HISS run on monoclinic La3Cu2Sn4 (C2/m, monoclinic), under biaxial strain of +2% in the (100) plane finished: density of states within about 0.2 eV of the Fermi level = 0.298 states/eV per atom, energy relative to the unstrained cell = 10.35 meV/atom, mean in-plane stress, positive in tension = 2.993 GPa
MACE-MPA-0 (machine-learned potential) run on antiperovskite Ba3SnO (Pm-3m, cubic) finished: longitudinal speed of sound in a polycrystal = 3.641 km/s, transverse speed of sound in a polycrystal = 2.100 km/s, elastic Debye temperature = 216.1 K
TM run on orthorhombic ordered SrSn0.75Si0.25 (Pmm2, orthorhombic), [001] axis strained uniaxially by -3% finished: density of states within about 0.2 eV of the Fermi level = 0.417 states/eV per atom
HSE06+D3 run on Hf2Zr2S7Se (P3m1), +2% uniaxial strain along [0001], other dimensions held finished: mean distance to the nearest neighbour = 2.556 Å, shortest distance from Zr to its first shell of neighbours = 2.542 Å, longest distance from Zr to its first shell of neighbours = 2.673 Å
PBEsol run on WTeO6 (Cmmm), +0.8% biaxial strain in the (100) plane finished: volume = 14.8 Å³ per atom
PBEsol run on CdZn3Se2Te2 (R3m) finished: formation energy = -0.50 eV per atom
LDA run on orthorhombic C5H5BrClN (Pca21, orthorhombic), P = 2 GPa finished: electron effective mass = 2.58 electron masses
MN12-SX run on KBaAs (P-62m) finished: electron effective mass = 0.23 electron masses